First-principles data

Pm₃S₈Tl₄Y in R3̄m / r2SCAN+rVV10 / splitting of the top two valence bands: 0.65 eV
Mn3Cr3O8 in C2/m / r2SCAN+U / calculated Eg: 1.2 eV
CuGa₂V in P4/mmm / DFT (r2SCAN) / formation energy: -0.2 eV per atom
MnGeO4 in Cmmm / r2SCAN+U / bulk modulus B: 251 GPa
Ce₅Cr₂S₁₂ in C2/m / DFT (r2SCAN) / Cr magnetic moment: 2.66 μB
GaIrNbRh in I4̄m2 / DFT (r2SCAN) / free-carrier plasma energy without interband screening: 2.96 eV / lowest principal unscreened plasma frequency: 2.11 eV / lowest plasmon excitation energy: 14.70 eV / solar absorptance of an opaque sample: 45 % / visible light transmittance of a 10 nm film: 16 % / width of the photon-energy range with hyperbolic dispersion: 0.00 eV
CaFMgMnO₄ in C2/c / r2SCAN+U / E_above_hull: 91 meV per atom / crystal density: 3.47 g/cc
BiSn₂ in Fmmm / r2SCAN+rVV10 / Re(ε) at 633 nm: -35 / ε″(633 nm): 18